Relaxed structures from a DFT study of an ordered monolayer of the carboxylic acid C13H10O2 (R-COOH → RCOO* + ½ H2, R = biphenyl-4-yl) on bare Cu(100)

They can include metastable forms, forms that only their symmetry keeps from distorting, and reference structures, such as a clean host or a free molecule. Many lattices were held, and may come from another functional. Learned potentials proposed many of the starting structures, and made any amorphous part.

A slab (26 C, 24 Cu, 18 H and 4 O atoms), relaxed in rev-vdW-DF2 with the first 12 atoms held:
72
Lattice="5.035 0 0 0 7.5525 0 0 0 36" pbc="T T F"
Cu 1.259 1.259 1
Cu 3.776 1.259 1
Cu 1.259 3.776 1
Cu 3.776 3.776 1
Cu 1.259 6.294 1
Cu 3.776 6.294 1
Cu 0 0 2.78
Cu 2.518 0 2.78
Cu 0 2.518 2.78
Cu 2.518 2.518 2.78
Cu 0 5.035 2.78
Cu 2.518 5.035 2.78
Cu 1.265 1.245 4.606
Cu 3.78 1.25 4.598
Cu 1.287 3.784 4.624
Cu 3.77 3.79 4.637
Cu 1.234 6.299 4.657
Cu 3.762 6.281 4.655
Cu 0.058 2.504 6.326
Cu 2.477 0.016 6.423
Cu 2.575 2.547 6.448
Cu 5.002 4.97 6.476
Cu 2.498 5.059 6.492
Cu 5.005 7.528 6.457
O 2.665 1.245 8.111
O 4.738 0.365 8.377
O 0.139 4.618 8.416
O 2.274 5.386 8.428
C 3.705 0.951 8.832
C 1.187 5.047 9.012
H 1.821 2.391 10.185
C 3.67 1.283 10.276
C 1.136 5.171 10.495
H 2.995 6.247 10.606
H 0.48 0.242 10.667
H 4.296 4.128 10.689
C 2.612 2.013 10.836
C 4.693 0.807 11.107
C 0.057 4.652 11.221
C 2.158 5.843 11.176
C 2.566 2.232 12.211
C 4.642 1.031 12.476
H 1.741 2.809 12.635
C 0.004 4.811 12.604
C 2.102 5.994 12.558
H 0.4 0.633 13.111
C 3.57 1.727 13.054
H 2.898 6.54 13.068
H 4.191 4.404 13.157
C 1.026 5.478 13.297
C 3.514 1.899 14.529
H 0.346 2.981 14.653
H 1.661 0.808 14.777
C 0.977 5.64 14.774
H 4.157 6.755 14.778
H 2.81 4.55 15.137
C 4.541 2.566 15.212
C 2.458 1.36 15.278
C 4.956 6.33 15.388
C 1.988 5.111 15.588
C 4.497 2.722 16.598
C 2.427 1.49 16.666
C 4.92 6.5 16.772
C 1.944 5.266 16.975
H 0.261 3.272 17.097
H 1.602 1.045 17.224
H 4.095 7.057 17.218
C 3.442 2.18 17.33
H 2.739 4.835 17.584
C 0.895 5.965 17.572
H 3.41 2.292 18.418
H 0.865 6.094 18.657

A slab (26 C, 24 Cu, 18 H and 4 O atoms), relaxed in rev-vdW-DF2 with the first 12 atoms held:
72
Lattice="5.035 0 0 0 7.5525 0 0 0 36" pbc="T T F"
Cu 1.259 1.259 1
Cu 3.776 1.259 1
Cu 1.259 3.776 1
Cu 3.776 3.776 1
Cu 1.259 6.294 1
Cu 3.776 6.294 1
Cu 0 0 2.78
Cu 2.518 0 2.78
Cu 0 2.518 2.78
Cu 2.518 2.518 2.78
Cu 0 5.035 2.78
Cu 2.518 5.035 2.78
Cu 1.256 3.769 4.598
Cu 3.77 3.764 4.606
Cu 1.264 6.31 4.637
Cu 3.749 6.303 4.624
Cu 1.273 1.248 4.656
Cu 3.8 1.267 4.659
Cu 4.981 5.024 6.326
Cu 2.56 2.537 6.426
Cu 2.463 5.066 6.448
Cu 2.536 0.027 6.489
Cu 0.033 2.497 6.458
Cu 0.029 7.49 6.478
O 2.373 3.767 8.112
O 2.755 0.36 8.423
O 0.299 2.888 8.377
O 4.89 7.146 8.419
C 1.33 3.479 8.833
C 3.841 0.025 9.011
H 3.208 4.929 10.184
C 1.359 3.821 10.273
C 3.888 0.157 10.493
H 2.026 1.228 10.593
H 4.546 2.783 10.663
H 0.729 6.669 10.698
C 2.414 4.555 10.833
C 0.331 3.351 11.103
C 2.863 0.832 11.167
C 4.966 7.197 11.225
C 2.453 4.783 12.207
C 2.916 0.994 12.548
C 0.376 3.585 12.471
H 3.276 5.364 12.631
C 5.016 7.367 12.606
C 1.445 4.284 13.049
H 2.117 1.54 13.053
H 4.614 3.192 13.105
H 0.828 6.964 13.163
C 3.992 0.485 13.293
C 1.495 4.465 14.523
H 4.661 5.544 14.63
C 4.036 0.657 14.769
H 0.855 1.772 14.778
H 3.349 3.378 14.786
H 2.199 7.122 15.126
C 0.464 5.136 15.197
C 2.55 3.934 15.28
C 0.052 1.35 15.385
C 3.018 0.133 15.579
C 0.504 5.305 16.58
C 2.574 4.076 16.667
C 0.078 1.53 16.768
C 3.053 0.297 16.964
H 4.738 5.86 17.072
H 0.899 2.092 17.216
H 3.398 3.637 17.232
C 1.557 4.771 17.321
C 4.098 1 17.565
H 2.253 7.424 17.571
H 1.585 4.893 18.408
H 4.118 1.138 18.649

A slab (26 C, 24 Cu, 18 H and 4 O atoms), relaxed in rev-vdW-DF2 with the first 12 atoms held:
72
Lattice="5.035 0 0 0 7.5525 0 0 0 36" pbc="T T F"
Cu 1.259 1.259 1
Cu 3.776 1.259 1
Cu 1.259 3.776 1
Cu 3.776 3.776 1
Cu 1.259 6.294 1
Cu 3.776 6.294 1
Cu 0 0 2.78
Cu 2.518 0 2.78
Cu 0 2.518 2.78
Cu 2.518 2.518 2.78
Cu 0 5.035 2.78
Cu 2.518 5.035 2.78
Cu 1.266 1.248 4.605
Cu 3.781 1.254 4.597
Cu 1.285 3.784 4.626
Cu 3.77 3.791 4.638
Cu 1.239 6.299 4.655
Cu 3.765 6.28 4.654
Cu 0.053 2.504 6.329
Cu 2.486 0.019 6.417
Cu 5.016 7.528 6.449
Cu 2.57 2.549 6.453
Cu 5.006 4.972 6.479
Cu 2.501 5.063 6.494
O 2.675 1.232 8.11
O 4.747 0.348 8.368
O 0.151 4.605 8.416
O 2.288 5.367 8.435
C 3.713 0.927 8.829
C 1.201 5.022 9.017
H 1.823 2.34 10.205
C 3.674 1.232 10.277
C 1.154 5.119 10.503
H 3.011 6.194 10.633
H 0.481 0.18 10.652
H 4.314 4.07 10.681
C 2.615 1.951 10.849
C 4.694 0.737 11.101
C 0.076 4.586 11.221
C 2.176 5.779 11.195
C 2.568 2.145 12.228
C 4.642 0.937 12.473
C 0.023 4.72 12.606
C 2.12 5.905 12.58
H 1.741 2.713 12.662
H 0.399 0.526 13.103
C 3.572 1.627 13.062
H 2.917 6.441 13.099
H 4.211 4.3 13.152
C 1.044 5.377 13.31
C 3.522 1.781 14.539
H 0.354 2.863 14.66
H 1.667 0.694 14.786
C 0.993 5.52 14.789
H 4.176 6.636 14.806
H 2.83 4.429 15.137
C 4.554 2.441 15.221
C 2.469 1.237 15.288
C 4.973 6.202 15.411
C 2.007 4.982 15.596
C 4.519 2.583 16.608
C 2.448 1.351 16.678
C 4.938 6.357 16.797
C 1.963 5.121 16.983
H 0.286 3.127 17.108
H 1.627 0.9 17.236
H 4.114 6.909 17.249
C 3.469 2.033 17.342
H 2.76 4.684 17.587
C 0.914 5.813 17.59
H 3.447 2.132 18.431
H 0.884 5.929 18.677

A slab (26 C, 28 Cu, 18 H and 4 O atoms), relaxed in rev-vdW-DF2 with the first 14 atoms held:
76
Lattice="-7.5525 2.5175 0 -2.5175 -5.035 0 0 0 36" pbc="T T F"
Cu -3.776 -3.776 1
Cu -8.811 -1.259 1
Cu -6.294 -1.259 1
Cu -3.776 -1.259 1
Cu -1.259 -1.259 1
Cu -6.294 1.259 1
Cu -3.776 1.259 1
Cu -7.553 -2.517 2.78
Cu -5.035 -2.518 2.78
Cu -2.518 -2.518 2.78
Cu -7.553 0 2.78
Cu -5.035 0 2.78
Cu -2.518 0 2.78
Cu 0 0 2.78
Cu -6.281 -1.263 4.607
Cu -8.832 -1.234 4.646
Cu -3.758 -1.243 4.646
Cu -3.761 1.239 4.637
Cu -6.314 1.261 4.598
Cu -3.759 -3.811 4.654
Cu -1.272 -1.251 4.7
Cu -7.522 -2.527 6.337
Cu -5.057 -2.48 6.4
Cu -7.598 -0.049 6.449
Cu -5.063 0.025 6.414
Cu -2.528 -2.526 6.481
Cu -2.541 0.015 6.545
Cu -7.49 2.485 6.507
O -3.914 -2.573 8.109
O -6.539 0.015 8.169
O -6.855 2.246 8.432
O -2.346 0.439 8.5
C -4.241 -3.56 8.89
C -6.518 1.1 8.878
H -2.352 -1.938 9.989
H -6.067 -1.192 10.241
C -3.869 -3.439 10.319
C -6.076 0.967 10.289
H -8.482 -1.942 10.619
C -2.853 -2.564 10.734
C -5.92 -0.306 10.862
H -2.822 0.148 10.942
C -8.361 -2.928 11.071
C -4.524 -4.238 11.265
C -2.471 -2.526 12.074
C -5.589 -0.431 12.208
C -8.005 -3.058 12.41
H -1.639 -1.885 12.378
C -4.14 -4.189 12.598
H -5.46 -1.427 12.641
C -3.102 -3.345 13.027
H -7.853 -2.162 13.017
C -5.38 0.708 13.007
H -2.146 0.231 13.331
C -2.679 -3.361 14.445
H -5.923 -3.077 14.411
C -5.066 0.572 14.448
H -7.665 2.031 14.557
H -2.663 -1.21 14.691
H -6.686 -0.811 14.844
C -4.012 1.295 15.031
C -2.481 -4.587 15.104
C -2.465 -2.174 15.165
C -5.83 -0.277 15.267
C -9.613 -2.108 16.432
C -3.702 1.143 16.383
C -2.057 -2.212 16.499
C -5.541 -0.404 16.626
H -5.366 -3.352 16.801
H -6.916 1.962 16.911
H -1.908 -1.275 17.039
C -1.845 -3.437 17.134
H -6.164 -1.051 17.248
C -4.469 0.295 17.186
H -9.066 -0.949 18.176
H -4.231 0.178 18.246

A slab (26 C, 28 Cu, 18 H and 4 O atoms), relaxed in rev-vdW-DF2 with the first 14 atoms held:
76
Lattice="-7.5525 2.5175 0 -2.5175 -5.035 0 0 0 36" pbc="T T F"
Cu -3.776 -3.776 1
Cu -8.811 -1.259 1
Cu -6.294 -1.259 1
Cu -3.776 -1.259 1
Cu -1.259 -1.259 1
Cu -6.294 1.259 1
Cu -3.776 1.259 1
Cu -7.553 -2.517 2.78
Cu -5.035 -2.518 2.78
Cu -2.518 -2.518 2.78
Cu -7.553 0 2.78
Cu -5.035 0 2.78
Cu -2.518 0 2.78
Cu 0 0 2.78
Cu -3.769 -3.761 4.601
Cu -6.299 -1.286 4.644
Cu -8.793 -1.236 4.648
Cu -3.793 1.246 4.638
Cu -6.288 1.258 4.605
Cu -1.277 -1.272 4.662
Cu -3.774 -1.247 4.671
Cu -2.531 -5.019 6.338
Cu -5.056 -2.531 6.389
Cu -5.002 -0.029 6.442
Cu -7.591 -2.495 6.486
Cu -2.478 -2.504 6.525
Cu -7.526 0.038 6.456
Cu -2.478 0.007 6.485
O -4.937 -3.558 8.165
O -6.035 0.07 8.184
O -8.069 -2.758 8.405
O -2.872 -2.655 8.477
C -3.987 -3.085 8.913
C -5.982 1.172 8.867
H -3.453 0.728 10.288
C -6.454 1.137 10.274
C -4.261 -2.994 10.367
H -8.977 -1.749 10.445
H -6.583 -1.018 10.375
H -2.627 -1.63 10.732
C -5.34 -3.69 10.932
C -6.705 -0.081 10.926
C -9.142 -2.692 10.971
C -3.47 -2.165 11.177
C -5.601 -3.587 12.295
C -7.082 -0.088 12.268
C -7.005 2.327 12.306
C -3.766 -2.03 12.529
H -3.935 0.91 12.724
H -9.687 -1.764 12.83
H -7.241 -1.041 12.779
C -7.221 1.115 12.985
C -4.819 -2.755 13.114
H -3.152 -1.375 13.152
H -1.665 -2.775 14.248
C -7.569 1.129 14.425
C -5.104 -2.638 14.561
H -5.084 -0.474 14.574
H -2.648 0.258 14.896
C -8.63 0.36 14.93
H -8.499 -2.529 14.96
C -5.204 -1.379 15.175
C -5.281 -3.788 15.348
C -6.835 1.926 15.322
C -1.418 -2.113 16.282
C -5.496 -1.272 16.534
H -2.273 -2.693 16.64
C -5.556 -3.681 16.712
C -7.157 1.95 16.68
H -5.601 -0.283 16.985
C -0.678 -1.321 17.163
C -5.672 -2.423 17.307
H -3.154 0.446 17.308
H -9.074 -2.478 17.362
H -0.937 -1.29 18.225
H -5.899 -2.337 18.373

A slab (26 C, 28 Cu, 18 H and 4 O atoms), relaxed in rev-vdW-DF2 with the first 14 atoms held:
76
Lattice="-7.5525 2.5175 0 -2.5175 -5.035 0 0 0 36" pbc="T T F"
Cu -3.776 -3.776 1
Cu -8.811 -1.259 1
Cu -6.294 -1.259 1
Cu -3.776 -1.259 1
Cu -1.259 -1.259 1
Cu -6.294 1.259 1
Cu -3.776 1.259 1
Cu -7.553 -2.517 2.78
Cu -5.035 -2.518 2.78
Cu -2.518 -2.518 2.78
Cu -7.553 0 2.78
Cu -5.035 0 2.78
Cu -2.518 0 2.78
Cu 0 0 2.78
Cu -3.759 -3.763 4.647
Cu -6.29 -1.295 4.648
Cu -3.796 -1.273 4.641
Cu -1.25 -1.258 4.643
Cu -8.814 -1.227 4.644
Cu -6.293 1.258 4.598
Cu -3.783 1.262 4.652
Cu -2.552 -5.001 6.441
Cu -7.575 -2.52 6.424
Cu -7.536 -0.002 6.419
Cu -5.001 -0.036 6.433
Cu -2.52 0 6.385
Cu -5.06 -2.572 6.526
Cu -2.499 -2.464 6.491
O -6.358 0.118 8.128
O -8.861 -2.649 8.151
O -4.85 -2.761 8.501
O -2.639 -2.23 8.451
C -6.311 1.246 8.754
C -3.729 -2.508 9.062
C -6.21 1.222 10.225
H -6.217 -0.935 10.324
H -8.698 -1.662 10.416
C -3.674 -2.545 10.552
H -5.4 -3.828 10.745
H -1.929 -1.278 10.66
C -6.182 -0.009 10.903
C -8.663 -2.613 10.953
C -2.669 -1.843 11.234
C -4.608 -3.296 11.279
C -8.567 -2.648 12.34
C -6.097 -0.034 12.29
C -2.619 -1.87 12.624
C -4.517 -3.366 12.667
H -6.048 -0.995 12.81
H -8.537 -1.711 12.903
C -6.027 1.16 13.03
H -1.832 -1.317 13.147
H -5.24 -3.969 13.226
C -3.532 -2.643 13.363
C -5.927 1.12 14.506
H -6.75 -2.572 14.606
C -3.442 -2.703 14.839
H -7.608 -0.225 14.759
H -0.931 0.17 14.925
H -3.414 -0.553 15.104
C -7.458 -3.176 15.179
C -6.814 0.335 15.263
C -3.416 -3.939 15.505
C -3.366 -1.525 15.602
C -7.343 -3.24 16.568
C -6.718 0.293 16.654
C -3.307 -3.998 16.894
C -3.27 -1.585 16.992
H -6.543 -2.685 17.067
H -7.436 -0.303 17.223
C -5.717 1.015 17.31
H -0.747 0.064 17.387
C -3.236 -2.821 17.643
H -3.23 -0.657 17.566
H -5.632 0.971 18.399
H -3.154 -2.867 18.732

A slab (26 C, 32 Cu, 18 H and 4 O atoms), relaxed in rev-vdW-DF2 with the first 16 atoms held:
80
Lattice="-5.035 5.035 0 -5.035 -5.035 0 0 0 36" pbc="T T F"
Cu -3.776 -3.776 1
Cu -6.294 -1.259 1
Cu -3.776 -1.259 1
Cu -1.259 -1.259 1
Cu -6.294 1.259 1
Cu -3.776 1.259 1
Cu -1.259 1.259 1
Cu -3.776 3.776 1
Cu -5.035 -2.518 2.78
Cu -2.518 -2.518 2.78
Cu -7.553 0 2.78
Cu -5.035 0 2.78
Cu -2.518 0 2.78
Cu 0 0 2.78
Cu -5.035 2.518 2.78
Cu -2.518 2.518 2.78
Cu -8.792 -1.26 4.641
Cu -6.308 -1.259 4.611
Cu -3.781 -1.267 4.611
Cu -8.779 1.239 4.647
Cu -6.296 1.278 4.641
Cu -3.796 1.291 4.646
Cu -1.266 1.254 4.61
Cu -6.294 3.761 4.611
Cu -5.014 -2.56 6.34
Cu -2.559 0.023 6.34
Cu -7.584 0.025 6.435
Cu -5.02 -0.036 6.444
Cu -0.035 0.013 6.445
Cu -5.012 2.484 6.433
Cu -7.503 -2.551 6.534
Cu -2.553 -2.466 6.537
O -6.421 -0.102 8.09
O -5.138 3.651 8.087
O -7.003 -2.257 8.491
O -2.256 -1.969 8.496
C -6.525 -1.143 8.868
C -6.176 3.543 8.87
H -9.049 -0.248 9.863
H -5.275 1.014 9.871
C -6.075 -0.951 10.268
C -5.975 3.985 10.271
C -5.471 0.262 10.638
C -4.759 4.586 10.635
H -6.758 -2.882 10.953
H -2.867 -1.737 10.967
C -6.294 -1.936 11.244
C -1.917 -1.276 11.253
C -9.543 -0.114 11.959
C -5.124 0.501 11.96
H -8.597 0.371 12.215
H -4.636 1.444 12.221
C -5.952 -1.689 12.571
C -1.658 -0.946 12.581
C -5.379 -0.46 12.959
C -0.425 -0.377 12.963
H -6.166 -2.448 13.329
H -2.411 -1.166 13.344
H -8.064 -0.471 14.164
H -5.452 1.961 14.184
C -5.073 -0.165 14.376
C -0.117 -0.086 14.38
C -8.861 -0.17 14.848
H -4.624 -2.218 14.93
C -5.148 1.156 14.857
H -2.162 0.364 14.958
C -4.715 -1.185 15.278
C -1.126 0.268 15.295
C -8.552 0.088 16.183
C -4.877 1.451 16.193
H -7.516 0.008 16.521
H -4.948 2.484 16.541
C -4.446 -0.889 16.614
C -0.816 0.524 16.631
C -9.567 0.433 17.081
C -4.528 0.426 17.078
H -4.159 -1.697 17.292
H -1.616 0.808 17.319
H -9.328 0.632 18.129
H -4.32 0.653 18.126

A slab (26 C, 32 Cu, 18 H and 4 O atoms), relaxed in rev-vdW-DF2 with the first 16 atoms held:
80
Lattice="-5.035 5.035 0 -5.035 -5.035 0 0 0 36" pbc="T T F"
Cu -3.776 -3.776 1
Cu -6.294 -1.259 1
Cu -3.776 -1.259 1
Cu -1.259 -1.259 1
Cu -6.294 1.259 1
Cu -3.776 1.259 1
Cu -1.259 1.259 1
Cu -3.776 3.776 1
Cu -5.035 -2.518 2.78
Cu -2.518 -2.518 2.78
Cu -7.553 0 2.78
Cu -5.035 0 2.78
Cu -2.518 0 2.78
Cu 0 0 2.78
Cu -5.035 2.518 2.78
Cu -2.518 2.518 2.78
Cu -3.783 -3.781 4.61
Cu -6.313 -3.745 4.645
Cu -6.274 -1.259 4.64
Cu -3.791 -1.259 4.61
Cu -6.261 1.239 4.648
Cu -3.778 1.278 4.641
Cu -6.298 3.768 4.609
Cu -3.776 3.761 4.61
Cu -0.044 0.021 6.339
Cu -7.528 2.477 6.338
Cu -7.59 0.015 6.445
Cu -5.067 0.025 6.437
Cu -2.505 -0.035 6.447
Cu -2.49 2.485 6.43
Cu -4.983 -2.552 6.532
Cu -5.066 2.569 6.537
O -7.647 -1.38 8.083
O -3.903 -0.103 8.098
O -4.485 -2.259 8.488
O -4.764 3.068 8.494
C -4.004 -1.149 8.869
C -3.647 3.538 8.869
H -6.499 -0.299 9.878
H -2.772 1.009 9.905
C -8.472 -1.077 10.276
C -3.546 -0.972 10.269
C -7.247 -0.499 10.648
C -2.953 0.24 10.658
H -4.204 -2.924 10.921
H -5.373 3.287 10.962
C -3.747 -1.979 11.227
C -4.418 3.733 11.255
C -6.991 -0.187 11.976
C -2.599 0.456 11.984
H -6.036 0.277 12.24
H -2.123 1.4 12.261
C -3.398 -1.755 12.556
C -4.154 4.042 12.586
C -2.836 -0.528 12.964
C -7.948 -0.448 12.975
H -3.597 -2.532 13.299
H -4.91 3.825 13.346
H -5.527 -0.621 14.192
H -2.95 1.858 14.256
C -2.524 -0.264 14.386
C -7.64 -0.178 14.397
C -6.321 -0.302 14.873
C -2.623 1.042 14.904
H -7.06 2.714 14.88
H -9.677 0.322 14.962
C -2.135 -1.3 15.257
C -8.646 0.197 15.306
C -6.015 -0.063 16.213
C -2.348 1.305 16.246
C -1.86 -1.035 16.599
H -4.984 -0.175 16.558
C -8.339 0.438 16.646
H -2.439 2.327 16.623
C -7.026 0.307 17.104
C -1.969 0.265 17.099
H -9.135 0.74 17.33
H -6.584 3.181 17.251
H -6.791 0.494 18.155
H -1.755 0.466 18.152

A slab (26 C, 32 Cu, 18 H and 4 O atoms), relaxed in rev-vdW-DF2 with the first 16 atoms held:
80
Lattice="-5.035 5.035 0 -5.035 -5.035 0 0 0 36" pbc="T T F"
Cu -3.776 -3.776 1
Cu -6.294 -1.259 1
Cu -3.776 -1.259 1
Cu -1.259 -1.259 1
Cu -6.294 1.259 1
Cu -3.776 1.259 1
Cu -1.259 1.259 1
Cu -3.776 3.776 1
Cu -5.035 -2.518 2.78
Cu -2.518 -2.518 2.78
Cu -7.553 0 2.78
Cu -5.035 0 2.78
Cu -2.518 0 2.78
Cu 0 0 2.78
Cu -5.035 2.518 2.78
Cu -2.518 2.518 2.78
Cu -6.262 -3.796 4.645
Cu -3.777 -3.756 4.64
Cu -6.299 -1.265 4.608
Cu -3.776 -1.273 4.61
Cu -6.314 1.29 4.646
Cu -3.783 1.253 4.608
Cu -6.275 3.774 4.641
Cu -3.791 3.777 4.609
Cu -5.077 0.025 6.337
Cu -2.496 2.472 6.337
Cu -7.538 -0.038 6.446
Cu -2.554 0.012 6.448
Cu -0.033 0.029 6.432
Cu -7.526 2.484 6.437
Cu -5.069 -2.463 6.53
Cu -4.984 2.487 6.531
O -2.623 -1.382 8.093
O -8.925 -0.097 8.084
O -4.781 -1.957 8.486
O -4.482 2.786 8.487
C -3.667 -1.482 8.867
C -4.005 3.899 8.865
H -1.483 -0.315 9.904
H -7.869 1.051 9.891
C -3.482 -1.037 10.269
C -8.611 -0.939 10.27
C -2.253 -0.48 10.659
C -8.05 0.291 10.653
H -5.449 -1.645 10.923
H -4.205 2.14 10.938
C -4.491 -1.218 11.229
C -3.775 3.1 11.239
C -2.021 -0.146 11.986
C -7.731 0.536 11.981
H -1.062 0.301 12.263
H -7.281 1.494 12.253
C -4.251 -0.889 12.56
C -3.46 3.352 12.571
C -7.97 -0.437 12.972
C -3.006 -0.367 12.969
H -5.03 -1.075 13.304
H -3.658 2.582 13.322
H -3.11 -3.06 14.202
H -0.6 -0.524 14.219
C -7.698 -0.138 14.394
C -2.718 -0.09 14.394
C -1.405 -0.21 14.888
H -4.764 0.405 14.937
C -7.826 1.178 14.879
H -7.192 -2.177 14.952
C -7.321 -1.148 15.299
C -3.737 0.282 15.293
C -1.117 0.026 16.232
C -7.586 1.478 16.219
H -2.662 -2.528 16.569
C -7.083 -0.848 16.641
H -0.09 -0.084 16.59
C -3.448 0.52 16.636
C -2.14 0.389 17.113
C -7.216 0.464 17.106
H -6.782 -1.647 17.321
H -4.254 0.817 17.311
H -1.919 0.567 18.168
H -7.031 0.694 18.158

A slab (32 Cu atoms), relaxed in rev-vdW-DF2 with the first 16 atoms held:
32
Lattice="-5.035 5.035 0 -5.035 -5.035 0 0 0 36" pbc="T T F"
Cu -3.776 -3.776 1
Cu -6.294 -1.259 1
Cu -3.776 -1.259 1
Cu -1.259 -1.259 1
Cu -6.294 1.259 1
Cu -3.776 1.259 1
Cu -1.259 1.259 1
Cu -3.776 3.776 1
Cu -5.035 -2.518 2.78
Cu -2.518 -2.518 2.78
Cu -7.553 0 2.78
Cu -5.035 0 2.78
Cu -2.518 0 2.78
Cu 0 0 2.78
Cu -5.035 2.518 2.78
Cu -2.518 2.518 2.78
Cu -3.776 -3.776 4.619
Cu -6.294 -1.259 4.619
Cu -3.776 -1.259 4.62
Cu -1.259 -1.259 4.619
Cu -6.294 1.259 4.619
Cu -3.776 1.259 4.619
Cu -1.259 1.259 4.62
Cu -3.776 3.776 4.619
Cu -5.036 -2.517 6.408
Cu -2.518 -2.518 6.408
Cu -7.552 0 6.409
Cu -5.035 0.001 6.409
Cu -2.517 0 6.408
Cu -5.036 2.518 6.408
Cu -2.519 2.518 6.409
Cu -5.034 5.035 6.409
